{"compound": "wurtzite-type Zn0.67Mg0.33O(0001) capacitor with N-terminated HfN(111) electrodes at zero bias", "system": "8 cation planes thick, ordered alloy with zigzag chains of the rarer cation, rock-salt HfN strained to fit the film, abrupt single-domain model", "method": "r2SCAN+rVV10", "remark": "not checked against measurements", "mean out-of-plane polar shift between the cation and anion sublattices in the bulk [Å]": 0.61}
{"compound": "wurtzite-type Al0.67Sc0.33N(0001) capacitor with Ti-terminated TiN(111) electrodes at zero bias", "system": "8 cation planes thick, ordered alloy with zigzag chains of the rarer cation, rock-salt TiN strained to fit the film, abrupt single-domain model, with Ru in place of the metal of the electrode's first plane at its top interface, polarized toward the top interface", "method": "r2SCAN+rVV10", "remark": "not checked against measurements", "mean out-of-plane polar shift between the cation and anion sublattices in the bulk [Å]": 0.50}
{"compound": "wurtzite-type Al0.86B0.14N(0001) capacitor with N-terminated NbN(111) electrodes at zero bias", "system": "8 cation planes thick, ordered alloy with zigzag chains of the rarer cation, rock-salt NbN strained to fit the film, single domain", "method": "r2SCAN+rVV10", "remark": "not checked against measurements", "mean out-of-plane polar shift between the cation and anion sublattices in the bulk [Å]": 0.56}
{"compound": "shorted capacitor of polar (Pca21) Hf0.5Zr0.5O2 (001) on Ti-ended TiN(111) and under Al(111)", "system": "8 cation planes thick, ordered alloy, rock-salt TiN and fcc Al strained to fit the film, abrupt single-domain model, polarization counted from cubic fluorite, polarized away from the top interface", "method": "r2SCAN+rVV10", "remark": "not checked against measurements; the film became distorted at an interface", "mean out-of-plane polar shift between the cation and anion sublattices in the bulk [Å]": 0.29}